DFT results

FeCoP4 in P2/m, neutral Co vacancy, 24-atom cell
functional: HSE
density of states within about 0.4 eV of the Fermi level: 0.087 states/eV per atom
spin polarisation near the Fermi level: 19.57 %
net spin moment of the cell: 2.908 μB
largest spin moment on one atom: 0.958 μB

Yb9Si13Ge2 in Cm, middle pair
functional: HSEsol
remark: doubtful
density of states within about 0.4 eV of the Fermi level: 0.381 states/eV per atom

La2Pt4ZnGa3 in P-4m2, neutral vacancy on the Pt sublattice (site 3 of 3), 30-atom cell
functional: HISS
density of states within about 0.4 eV of the Fermi level: 0.500 states/eV per atom

Pt5InBi in P4/mmm, neutral Pt vacancy (10-fold site), 28-atom cell
functional: OFR2
density of states within about 0.4 eV of the Fermi level: 0.410 states/eV per atom

LuPtAs in P63/mmc
functional: HLE17
density of states within about 0.4 eV of the Fermi level: 0.206 states/eV per atom

IrRhZnAl in F-43m, substitutional Pt impurity at the Rh site, 1 in 8
functional: r2SCAN+rVV10
density of states within about 0.4 eV of the Fermi level: 0.245 states/eV per atom

PtAl8 in I4/mmm
functional: GGA-PBEsol
density of states within about 0.4 eV of the Fermi level: 0.392 states/eV per atom

Ti2MnIr2NiAl2 in P-4m2, Pt substituting for Ir (site 1 of 2), 1 in 8
functional: optB88-vdW
density of states within about 0.4 eV of the Fermi level: 0.444 states/eV per atom

NbRuIr2 in P4/mmm, substitutional Co impurity at the Ir site, 1 in 16
functional: BEEF-vdW
density of states within about 0.4 eV of the Fermi level: 0.733 states/eV per atom

Y3CuAl3Si2 in P31m
functional: r²SCAN
density of states within about 0.4 eV of the Fermi level: 0.390 states/eV per atom

Hf4ZnGa in P4/mcc, substitutional Tl impurity at the Ga site, 1 in 4
functional: r²SCAN
density of states within about 0.4 eV of the Fermi level: 1.044 states/eV per atom

TiPtTe4 in P-3m1, substitutional Bi impurity at the Te site (next to 3 Ti), 1 in 16
functional: r²SCAN
remark: doubtful
density of states within about 0.4 eV of the Fermi level: 0.359 states/eV per atom